Computed values

At the r²SCAN level, an O atom (bonded to 3 In and 1 Zn; 2.75 Å from the defect) at an O vacancy (charge 0; the missing O was bonded to 2 In and 2 Zn; nearest metals In at 1.7 Å, Zn at 1.8 Å, In at 2.4 Å, Ga at 3.0 Å and Zn at 3.5 Å) in amorphous-phase InGaZnO4 (remark: such values missed their lab check; a learned potential made the glass; includes a lasting rearrangement of the glass) shows a C_Q(¹⁷O) of 3.92 MHz and a η (EFG) of 0.87.
At the transition-state theory on rev-vdW-DF2//r2SCAN+rVV10 level, the reaction O-H* + AlMe2(OiPr) → O-AlMe(OiPr)* + CH4 (AlMe2(OiPr) = isopropoxodimethylaluminium) at a full inhibitor layer of (dimethylamino)trimethylsilane (bound by SiMe3(NMe2) + H* → SiC3H9* + C2H7N; 2.8 per nm²), less one molecule per cell, on non-crystalline SiO2 with 4.1 surface OH groups per square nanometer (1.45 nm² supercell, gas pressure 10 Pa) (remark: not checked against measurements; an unconfirmed saddle; one patch of a glass that a learned potential made; the separated products may be too high; the slab has a lower form; with estimated vibrations) shows a log10 of the net rate per site in s⁻¹ at 150 °C, ignoring competing reactions of 0.3, a log10 of the net rate per site in s⁻¹ at 250 °C, ignoring competing reactions of -0.3 and a log10 of the net rate per site in s⁻¹ at 350 °C, ignoring competing reactions of -0.7.